First-principles data

## Mn13Si3 [Pm-3m]
PBEsol results
electronic DOS in a window of about ±0.4 eV centered on the Fermi energy: 1.111 states/eV per atom
electron spin polarization in an energy window around EF: 33.69 %
largest local spin magnetic moment μ_spin: 2.081 Bohr magnetons

## ordered Ti5Ge1.5Si1.5 [Amm2, No. 38], point defect Sb(Si) (site 2 of 2), 1 out of 6
r²SCAN+SOC results
electronic DOS in a window of about ±0.4 eV centered on the Fermi energy: 0.685 states/eV per atom

## Y6GaBi2 [P31m], La substituting for Y (11-fold site), 1 in 18
PBEsol results
electronic DOS in a window of about ±0.4 eV centered on the Fermi energy: 1.352 states/eV per atom

## Zn7Ga3 [P-1], neutral Ga-on-Zn antisite (site 3 of 4), 30-atom cell
HISS results
electronic DOS in a window of about ±0.4 eV centered on the Fermi energy: 0.213 states/eV per atom

## Ge3 O2 Sc4 Y2 [I4/mmm, No. 139], point defect H(i)^0, supercell of 33 atoms
PBEsol results
electronic DOS in a window of about ±0.4 eV centered on the Fermi energy: 0.438 states/eV per atom

## Au1 C3 V4 [P63/mmc, No. 194]
HISS results
electronic DOS in a window of about ±0.4 eV centered on the Fermi energy: 0.388 states/eV per atom

## L21 NbRu2Al
TASK results
electronic DOS in a window of about ±0.4 eV centered on the Fermi energy: 0.067 states/eV per atom

## Al1 Nb5 [C2/m, No. 12], point defect Cd(Al), 1 out of 4
HSE06 results
electronic DOS in a window of about ±0.4 eV centered on the Fermi energy: 0.731 states/eV per atom

## orthorhombic Cu2GeSe3 [Imm2], Zn substituting for Cu, 25% Zn
PBEsol results
electronic DOS in a window of about ±0.4 eV centered on the Fermi energy: 0.167 states/eV per atom

## Hf3 N7 Zr4 [R3, No. 146], point defect C(N) (site 2 of 3), 1 out of 14
OFR2 results
electronic DOS in a window of about ±0.4 eV centered on the Fermi energy: 0.324 states/eV per atom

## ordered YGa1.5Al1.5 [Pmmm, No. 47], point defect Al(Y)^0, supercell of 32 atoms
PBEsol results
electronic DOS in a window of about ±0.4 eV centered on the Fermi energy: 0.382 states/eV per atom

## ordered Mg0.75Zn0.25La [P4/mmm, No. 123], point defect V(Zn)^0, supercell of 32 atoms
LDA results
electronic DOS in a window of about ±0.4 eV centered on the Fermi energy: 1.022 states/eV per atom